| Compound | Space group | Case | Functional | Remark | Surface energy [J/m2] |
|---|---|---|---|---|---|
| Zn2GeSiN4 | No. 4 | (10-1) surface | r²SCAN | - | 1.95 |
| K2SnTe2 | No. 36 | (150) surface | r²SCAN+rVV10 | perhaps lowered by a distortion | 0.30 |
| Mg3WO6 | No. 148 | (01-12) surface | r²SCAN | - | 1.17 |
| Cu2MoO4 | No. 70 | (113) surface | r²SCAN+U | perhaps lowered by a distortion | 0.23 |
| HfMoC2 | No. 194 | (10-13) surface | r²SCAN | - | 2.81 |
| Mg3Rh4Cd | No. 166 | (10-11) surface | r²SCAN | - | 1.73 |
| CaMnGe | No. 129 | (001) surface | r²SCAN | - | 0.52 |
| chalcopyrite CuGaS2 | No. 122 | (101) surface | r²SCAN | - | 0.59 |
| Sr4Ti5Si4O22 | C2/m | (010) surface | r²SCAN | - | 1.28 |
| Zr3SnO8 | P-43m | (100) surface | PBEsol | - | 1.50 |
| Co3Te8 | No. 148 | (02-21) surface | r²SCAN+rVV10 | - | 0.67 |
| AgCu2AsTe4 | No. 82 | (211) surface | r²SCAN+rVV10 | - | 0.41 |
| Ti3P | No. 86 | (310) surface | r²SCAN | - | 2.15 |
| AgZnGaTe3 | C2221 | (301) surface | r²SCAN+rVV10 | - | 0.45 |
| KAg2SbS4 | I-42m | (301) surface | r²SCAN+rVV10 | perhaps lowered by a distortion | 0.38 |
| Cd4ZnS5 | No. 160 | (11-20) surface | r²SCAN | - | 0.43 |